Formula  Space group  Case  Theory  V$_{zz}$(Te) [10²¹ V/m²]  EFG asymmetry parameter η at Te
Pa$_{2}$N$_{3}$Te  P4/nmm  element: Te  r2SCAN  -44.64  0.00